Calculated properties

We ran PBE on Li14Mg2Si3 (R3m) and found that its net magnetic moment μ is 0.00 Bohr magnetons per atom.
When Te5O4F22 (I4/mmm) is calculated with r²SCAN, the net magnetic moment μ is 0.00 Bohr magnetons per atom.